Simulation summary

r2SCAN run on one F atom replacing one O atom in a-InGaZnO₄, fourfold-coordinated O site, originally 1.90 Å from Ga, 2.13 Å from Zn, 2.18 and 2.25 Å from two In (remark: a learned potential made the glass; not checked against measurements; one site in one model; in a larger cell the conduction band may take its electrons) finished: transition level below conduction band (+1/-1) = -0.74 eV
DD-PBE0 run on interstitial H in amorphous Ga-Zn oxide (Ga:Zn = 1:1), mean over samples (remark: a learned potential made the glass; not checked against measurements) finished: transition level below conduction band (+1/-1, between each charge's most stable site, counting only the hydride at -1) = 0.29 eV, transition level below conduction band (+1/-1, between each charge's most stable site) = 0.32 eV
DD-PBE0 run on interstitial H in non-crystalline Ga₂O₃, 180-atom supercell, sample 5 (remark: a learned potential made the glass; not checked against measurements) finished: transition level below conduction band (+1/-1, between each charge's most stable site, counting only the hydride at -1) = 0.48 eV, transition level below conduction band (+1/-1, between each charge's most stable site) = 0.73 eV
HSE06 (relaxed in HSE06) run on H interstitial in 1:4:1 (In:Ga:Zn) amorphous In-Ga-Zn oxide, site average (remark: a learned potential made the glass; not checked against measurements; the RPA puts such levels lower in energy) finished: transition level below conduction band (+1/-1, counting only the hydride at -1) = -0.54 eV